Simulation summary

The N interstitial paired with the C interstitial in diamond cubic Si (#227) (charge 0, spin 1/2, about Cs symmetry, nucleus: Si with 4 Si at 2.33 to 2.36 Å, 5.14 Å from the atom with the most spin, mean of 2 alike) was studied in PBEsol on HSE06 geometries (remark: the isotropic part lacks core polarization), where its isotropic hyperfine interaction with the ²⁹Si nucleus equals -14.8 MHz and its ²⁹Si dipolar hyperfine coupling T (A∥ = a_iso + 2T) equals -1.76 MHz.